First-principles data

When ordered Bi₂Se₀.₅Te₂.₅ (space group R-3m) is calculated with r2SCAN+SOC (remark: doubtful: it includes the strain energy of another functional's geometry), the energy of formation is -0.22 eV per atom. We ran BEEF-vdW on PtNi₂Ge₄ (space group R-3m) and found that its energy of formation is -0.24 eV per atom. When Mg2Sb2Se3SI2 (space group Cm) is calculated with r2SCAN meta-GGA, the calculated band gap is 1.56 eV. We ran EV93 on MgAl₂GeO₆ (space group R3) (remark: doubtful) and found that its hole mass (harmonic mean over directions) is 2.285 m_e. We ran HSE06 hybrid DFT on NiTaP2 (space group P63/mmc) and found that its density of states within about 0.2 eV of the Fermi level is 0.291 states/eV per atom. When ordered Sr₀.₇₅Ca₀.₂₅F₂ (space group I4/mmm) is calculated with r2SCAN+D3(BJ)-ATM, the volume is 15.3 Å³ per atom. When eta-AuSn₄ (space group Ccce) (+1.6% equibiaxial strain in (010)) is calculated with DFT (PBEsol), the lowest optical phonon at the zone centre (negative if imaginary) is 28.47 cm⁻¹. When CaZnRuSi₂ (space group I-4m2) is calculated with DFT (PBEsol), the density of states within about 0.2 eV of the Fermi level is 0.513 states/eV per atom, the shear modulus (Hill average) is 55.64 GPa, the Young's modulus (Hill average) is 143.7 GPa, the elastic constant C11 is 172.2 GPa, the elastic constant C12 is 79.38 GPa and the elastic constant C13 is 84.11 GPa. We ran HISS on BaIr₂Co (space group R3m) and found that its calculated band gap is 0.00 eV. When PdCu₂Al (space group P4/mmm) is calculated with r2SCAN meta-GGA, the elastic constant C13 is 137.8 GPa, the elastic constant C33 is 206.5 GPa, the elastic constant C44 is 87.11 GPa and the Poisson's ratio (Hill average) is 0.345. When RbSnSb (space group P3m1) is calculated with DFT (PBEsol), the shear modulus (Hill average) is 12.45 GPa, the Young's modulus (Hill average) is 31.65 GPa, the elastic constant C11 is 47.96 GPa, the elastic constant C12 is 14.26 GPa and the elastic constant C13 is 14.78 GPa. When Ca₂TlInBr₅Cl (space group P1) is calculated with r2SCAN meta-GGA, the volume is 34.2 Å³ per atom. When LuScAs₂O₈ (space group I-4m2) is calculated with DFT-LDA, the mean electron mass is 0.48 electron masses. When Ta2Nb2Pt (space group Cm) is calculated with HSE12s, the volume is 17.3 Å³ per atom. We ran r2SCAN meta-GGA on LaPtAlSi₂ (space group I4mm) and found that its calculated band gap is 0.00 eV. When HfZrS2Se2 (space group Cm) (+2% uniaxial strain along [010]) is calculated with rVV10, the lowest optical phonon at the zone centre (negative if imaginary) is 56.74 cm⁻¹. We ran MS-PBEl on SrRhCoP₂ (space group I-4m2) and found that its density of states within about 0.2 eV of the Fermi level is 0.554 states/eV per atom. When Ta₂CoAl₃ (space group R-3m) (at 7.5 GPa) is calculated with MACE-MPA-0 (machine-learned potential), the volume is 14.3 Å³ per atom. We ran PET-OMAD-S (machine-learned potential) on ordered KNa₀.₅Li₀.₅ZnS₂ (space group C222) and found that its shear modulus (Hill average) is 13.98 GPa, its Young's modulus (Hill average) is 36.08 GPa, its Poisson's ratio (Hill average) is 0.290, its longitudinal speed of sound in a polycrystal is 4.061 km/s, its transverse speed of sound in a polycrystal is 2.207 km/s and its elastic Debye temperature is 264.7 K. When SnSe₂ (space group R3m) is calculated with DFT-LDA (remark: doubtful: it relaxed to a cell whose proportions differ from the given one's by over 8%), the density of states within about 0.2 eV of the Fermi level is 0.364 states/eV per atom and the mean Fermi velocity is 7.163 10⁵ m/s. We ran r2SCAN meta-GGA on pyrite-type SnO₂ (space group Pa-3) (under uniaxial strain of +1% in the [111] direction, other dimensions fixed) and found that its energy relative to the unstrained cell is 1.328 meV/atom and its uniaxial stress, positive in tension is 3.810 GPa. When ZnCoP₂O₇ (space group P1) is calculated with HSE06 hybrid DFT, the calculated band gap is 4.83 eV. We ran OFR2 on AgMg₅ (space group P-62m) and found that its density of states within about 0.4 eV of the Fermi level is 0.295 states/eV per atom. We ran r2SCAN meta-GGA on ordered RbIn₀.₅Ga₀.₅S₂ (space group P2/m) (remark: without LO-TO splitting) and found that its top optical phonon is 305 cm⁻¹.